Computed values

4H-SiC (P63mc), Be-for-Si substitution adjacent to a Mg-for-Si substitution, Si_k–Si_k site pair, M(q = -2) = 0 μ_B, M(q = -3) = 1 μ_B, with the q = -3 state metastable by r²SCAN (remark: the spin is unsure; the pair isn't bound at some charges; such values missed their lab check) -> relaxation energy in charge state -2, from the equilibrium geometry of charge state -3 0.24 eV, S_HR in charge state -2, from the geometry of charge state -3 3.9, effective vibrational energy ħΩ of the charge -2 state along the -2/-3 configuration coordinate 47 meV, relaxation energy in charge state -3, from the equilibrium geometry of charge state -2 0.30 eV, S_HR in charge state -3, from the geometry of charge state -2 4.4, effective vibrational energy ħΩ of the charge -3 state along the -2/-3 configuration coordinate 58 meV